Calculated properties

GaLa$_3$ in No. 11; r2SCAN; Bader volume averaged over La sites 29.9 Å³; Bader volume averaged over Ga sites 33.1 Å³
Cu$_4$InMn$_2$Sn in No. 166; r2SCAN; imaginary dielectric function ε$_2$ (interband only) at 0.5 eV 22; imaginary dielectric function ε$_2$ (interband only) at 0.75 eV 15; imaginary dielectric function ε$_2$ (interband only) at 1 eV 9.3; imaginary dielectric function ε$_2$ (interband only) at 1.25 eV 7.4; imaginary dielectric function ε$_2$ (interband only) at 1.5 eV 15; imaginary dielectric function ε$_2$ (interband only) at 2 eV 14
Ge$_2$Pu in No. 141; r2SCAN; average Pu Bader charge 1.31 e; average Ge Bader charge -0.66 e
K2SmMoO4(PO4) in Ibca; r2SCAN; stiffness matrix element C$_{11}$ 124 GPa; stiffness matrix element C$_{12}$ 33.8 GPa; stiffness matrix element C$_{13}$ 22.4 GPa; stiffness matrix element C$_{22}$ 134 GPa; stiffness matrix element C$_{23}$ 26.1 GPa; stiffness matrix element C$_{33}$ 92.0 GPa